{"compound": "YSi", "space_group": "Cmcm", "system": "0.2 at.% excess Si", "method": "PBEsol + transition-state theory with r2SCAN vibrations", "remark": "the same calculation in r2SCAN missed its lab check on diffusion in compounds; a lower path may exist", "activation energy for net-transport (not tracer) diffusion of Y along the b axis at 300 °C [eV]": 2.38, "log10 of the mass-transport (non-tracer) diffusion coefficient of Y along the b axis in cm²/s at 100 °C": -37.3, "log10 of the mass-transport (non-tracer) diffusion coefficient of Y along the b axis in cm²/s at 300 °C": -26.1, "log10 of the mass-transport (non-tracer) diffusion coefficient of Y along the b axis in cm²/s at 400 °C": -22.9}